Calculated properties

| compound | space group | functional | result |
|---|---|---|---|
| Zr₃PdZn₈ | R3m | r2SCAN | zz component of the Pd electric-field-gradient tensor in its principal axis system 0.98 ×10²¹ V/m²; EFG asymmetry (Pd) 0.00; Pd quadrupolar coupling constant CQ (absolute value) 15.7 MHz; highest zero-field quadrupole resonance frequency of the Pd nuclei 4.71 MHz |
| Au₂ZnSb | R3̄m | r2SCAN | zz component of the Zn electric-field-gradient tensor in its principal axis system 6.27 ×10²¹ V/m²; EFG asymmetry (Zn) 0.00; Zn quadrupolar coupling constant CQ (absolute value) 18.5 MHz; highest zero-field quadrupole resonance frequency of the Zn nuclei 5.55 MHz; zz component of the Sb electric-field-gradient tensor in its principal axis system 8.95 ×10²¹ V/m²; EFG asymmetry (Sb) 0.00 |